Computed values

Task: estimate the transition-state theory on rev-vdW-DF2//r2SCAN+rVV10 (no better than guessing on published processes) result for the initial uptake of MoCl5 after the inhibitor HCOOH (100 Pa; a layer with a one-molecule gap in each cell wherever it stays) on TiN(100) (bare) versus OH-terminated a-SiO₂ at 4.1 per nm² (p_precursor = 10 Pa) (remark: this method missed its lab check on sticking probabilities; first steps on ideal surfaces, not a film's selectivity; one patch of a glass that a learned potential made; the limits are for a further step that takes 1 s or no time; the slab has a lower form; this approach missed its lab check on selectivity; uptake on SiO2 may be too low; uptake on TiN(100) may be too high).
Answer: lower-bound estimate of the decadic logarithm of the uptake-rate ratio of TiN(100) to SiO₂ at 250 °C 9.1 and upper estimate of the log10 relative uptake rate, TiN (100) versus SiO₂, at 250 °C 13.7